Simulation summary

[optB86b-vdW] La2AsBi (space group R-3m): volume = 32 Å³ per atom
[r2SCAN+rVV10] Nb2Co (space group I4/mcm), ε_biax = -1.5% in the (110) plane: volume = 15 Å³ per atom
[PET-OMat-S (machine-learned potential)] AlTe (space group I4/mcm): volume = 29 Å³ per atom
[rev-vdW-DF2] GaSi2HS (space group P3m1): volume = 19 Å³ per atom
[PBEsol] Mg2PI (space group R3m): volume = 24 Å³ per atom
[PBEsol] CsRb3Na4Se2Te2 (space group I4mm): volume = 34 Å³ per atom
[r2SCAN+rVV10] MgIr2Ga (space group P4/mmm), ε_biax = -0.75% in the (100) plane: volume = 14 Å³ per atom
[PET-OMAD-S (machine-learned potential)] Zr2S (space group P-3m1): volume = 20 Å³ per atom